DFT results

When cubic ZnZrF6 is calculated with r2SCAN+SOC, the spin splitting of the valence band is 0.00 meV, the valence-band spin-splitting strength αv is 0.00 eV Å, the spin-orbit split-off energy of the conduction band is 0.10 eV, the spin splitting ΔCB is 0.00 meV and the spin-splitting coefficient α for conduction electrons is 0.00 eV Å.
When Rb3HTe (Pm-3m, No. 221) is calculated with r2SCAN+rVV10, the pressure coefficient of the band gap dE_g/dP is 59.9 meV/GPa, the calculated band gap volume deformation potential is -0.96 eV, the calculated slope of the minimum direct gap vs. ln(V/V0) is -3.38 eV and the K is 16.0 GPa.
When CaCr4S8 (R-3m, No. 166) is calculated with r2SCAN, the Drude plasma frequency is 0.93 eV, the rms electron group velocity at EF is 1.17 ×10⁵ m/s, the ρλ is 72.7 ×10⁻¹⁶ Ω m², the plasma frequency along the direction where it is lowest is 0.74 eV, the largest intraband plasma frequency is 1.02 eV and the ρλ product along the best axis is 63.6 ×10⁻¹⁶ Ω m².
We ran r2SCAN on Cs2AcU3O12 (R-3m, No. 166) and found that its total magnetic moment per atom is 0.1 μB per atom.
We ran r2SCAN+rVV10 on SrSn3S4 (Pm, No. 6) and found that its calculated direct band gap is 1.34 eV and its calculated energy gap including spin-orbit interaction is 1.22 eV.
When Cs2KCdF5 (Immm, No. 71) is calculated with r2SCAN, the conduction-band density-of-states effective mass is 0.49 m_e, the effective density of states in the conduction band at 300 K is 8.7e+18 cm^-3, the gap to the next-higher conduction band is 1.20 eV, the valence-band hole effective mass is 2.0 m_e, the m*_DOS,h is 8.1 m_e and the effective DOS Nv (T = 300 K) is 5.8e+20 cm^-3.
When SrIrPdGaSn (P4/nmm, No. 129) is calculated with r2SCAN, the reflectivity at 450 nm is 47 %, the reflectivity at 550 nm is 57 %, the reflectivity at 633 nm is 60 % and the reflectivity at 650 nm is 61 %.
When K2Ac2Zr3O10 (I4/mmm) is calculated with r2SCAN, the energy spacing of the two uppermost valence bands is 0.00 eV.
When CaGa2TeO6 (C2/c, No. 15) is calculated with r2SCAN shifted to the HSE06 gap, the refractive index at 589 nm for light polarized along b is 1.91, the refractive index (589 nm, nearly ⊥ bc plane) is 1.98 and the n (λ = 589 nm, E at 3° to c) is 2.04.
When RhPt12Sn3 (P4/mmm) is calculated with r2SCAN, the density of states at the Fermi level with spin-orbit coupling is 0.73 per eV per atom.
We ran r2SCAN on Ta4RhC2 (Cmcm) and found that its mean Bader basin volume V_Bader of Ta is 13.2 Å³, its mean Bader basin volume V_Bader of Rh is 20.3 Å³ and its mean Bader basin volume V_Bader of C is 11.7 Å³.
We ran r2SCAN+rVV10 on GeAsS (Pnna, No. 52) and found that its absolute value of eQV_zz/h at the sulfur nucleus is 26.7 MHz and its S NQR frequency ν_NQR (highest line) is 13.8 MHz.